At the r2SCAN level, rhombohedral IrNiSi4 (space group R-3m) shows a D(E) averaged from about 0.2 eV below to about 0.2 eV above EF of 0.184 states/eV per atom.
At the rVV10 level, a 2D form of monoclinic Zr2TiTe6 (space group C2/m) (2-layer slab) shows a D(E) averaged from about 0.2 eV below to about 0.2 eV above EF of 0.353 states/eV per atom.